Calculated properties

Task: estimate the r2SCAN ΔSCF on r2SCAN+rVV10 geometries result for a surface Hf atom (bonded to 6 O; 1.7 Å below the adsorbate-free surface's top heavy atom) beside the adsorbed product of the step O-H* + O-Hf(NEtMe)3* → (O)2Hf(NEtMe)2* + HNEtMe (earlier: Hf(NEtMe)4 binds at O-H and loses NEtMe as HNEtMe) on amorphous HfO2 with 6.7 OH per nm² (coverage 0.84 per nm²) (remark: its lab check passed, but had no case like this; one small patch, and a learned potential made the glass; its calibration, in a metal, may not carry over; the product may have lower forms; less sure for a transition metal in a compound).
Answer: core-level Hf 4f7/2 binding energy (from the vacuum level of the adsorbate-free surface, calibrated to one measured line) 20.49 eV

Task: estimate the HSE06 ΔSCF on r2SCAN+rVV10 geometries result for a Hf atom (in a molecule with no bond to the surface; bonded to 4 N) of intact adsorbed Hf(NEtMe)4 on α-cristobalite SiO2(101) slab terminated by 2.4 Me3SiO and 2.4 OH groups per nm² of surface (areal coverage of 0.61 per square nanometer) (remark: its lab check passed, but had no case like this; one of several forms of this termination; its calibration, in a metal, may not carry over; less sure for a transition metal in a compound).
Answer: core-level Hf 4f7/2 binding energy (from the vacuum level of the adsorbate-free surface, calibrated to one measured line) 19.53 eV

Q: What does HSE06 ΔSCF on r2SCAN+rVV10 geometries give for a Hf atom (bonded to 4 N, and to 3 N of the surface) of intact adsorbed Hf(NEtMe)4 on bare β-Si3N4(0001) (coverage 0.67 per nm²) (remark: its lab check passed, but had no case like this; the surface is metastable, as it has a lower form; partly dissociated, with a bond stretched by over 18%; its calibration, in a metal, may not carry over; less sure, as electrons probably drifted into a level that the hole pulls down; less sure for a transition metal in a compound)?
A: The core-level Hf 4f7/2 binding energy (from the vacuum level of the adsorbate-free surface, calibrated to one measured line) is 22.15 eV.

Q: What does RPBE ΔSCF on r2SCAN+rVV10 geometries give for a Hf atom (in C8H21HfO4; bonded to 4 O, and to 3 Ru of the surface) of reacted Hf(OEt)4 (turned into C8H21HfO4 (with H from the slab, on Ru)) on Ru(0001) fully covered with fcc-site H (areal coverage of 0.63 per square nanometer) (remark: its lab check passed, but had no case like this; its calibration, in a metal, may not carry over; other products may be lower; less sure for a transition metal in a compound)?
A: The core-level Hf 4f7/2 binding energy (from the Fermi level, calibrated to one measured line) is 15.40 eV.